According to r2SCAN+rVV10, the etch step *TaF3 + *F → TaF4(g) (the Ta is an adatom, and takes F from the terrace) on Ta(110) with 3.3 F per nm² on its terrace (1.23 nm² cell) has a Ta-F separation at the saddle point (bond formed in the reaction) of 3.02 angstrom, a Ta-F distance at the transition state, a bond that the reaction breaks, shorter of two of 1.93 angstrom, a Ta-F distance at the transition state, a bond that the reaction breaks, longer of two of 3.35 angstrom and a lower bound for the TS imaginary mode (magnitude) of 52 cm^-1.